HfCoGe (Pnma) by r2SCAN+DMFT at 600 K with a fixed double counting, paramagnetic, with an assumed rate for phonons (remark: with mostly assumed scattering) → resistivity at 600 K by DMFT 123 μΩ cm, Seebeck coefficient at 600 K by DMFT 8.4 μV/K